Computed values

Q: What does HISS give for CuAl4 [R-3m]?
A: The near-Fermi-level density of states (DOS, window half-width ≈ 0.2 eV) is 0.317 states/eV per atom.

Q: What does HSE06 give for the Al_Pt^0 defect in RhPtNiAl3 [P4mm] (24-atom host supercell)?
A: The near-Fermi-level density of states (DOS, window half-width ≈ 0.4 eV) is 0.249 states/eV per atom.

Q: What does HSE06 give for the (110) surface of Ti3Ni2 [P4/mmm] (6.3 Å thick) (remark: doubtful: it includes the strain energy of another functional's geometry)?
A: The surface energy σ is 1.8 J/m2.

Q: What does r²SCAN give for a neutral Nb vacancy in Hf4NbC2N3 [I4mm] (50-atom cell, from the pure elements) (remark: doubtful)?
A: The E_form is 3.8 eV.

Q: What does GGA-PBEsol give for the (100) surface of LaZrAs [P4/nmm] (10.4 Å thick)?
A: The calculated band gap Eg is 0.0 eV.

Task: estimate the LDA result for a sheet of Hf2S3Se [P21/m] (3 layers).
Answer: VBM depth below vacuum 6.2 eV

Task: estimate the HSE06 result for the (100) surface of Ir8Rh [I4/mmm] (8.1 Å film).
Answer: calculated band gap Eg 0.0 eV

Task: estimate the GGA-PBEsol result for Ti3RePd10Cu2 [Pmmm].
Answer: atomic volume 14 A^3/atom

Task: estimate the HSE06 result for the (110) surface of Sc5PdGa4 [P4/mmm] (9.4 Å film) (remark: doubtful: it includes the strain energy of another functional's geometry).
Answer: surface energy σ 1.3 J/m2

Q: What does HSE06 give for the Ge_Al defect (next to 8 Al and 4 V) in TaVAl6 [P4/mmm] (Ge doping level: 8.33%)?
A: The near-Fermi-level density of states (DOS, window half-width ≈ 0.4 eV) is 0.203 states/eV per atom.

Q: What does GGA-PBEsol give for the Vac_Sb^0 defect in Ag6InSb [P4/mmm] (32-atom host supercell)?
A: The near-Fermi-level density of states (DOS, window half-width ≈ 0.4 eV) is 0.275 states/eV per atom.

Q: What does MS2 give for Cd4HgS5 [Imm2] (remark: doubtful: it includes the strain energy of another functional's geometry)?
A: The E_f is -0.5 eV per atom.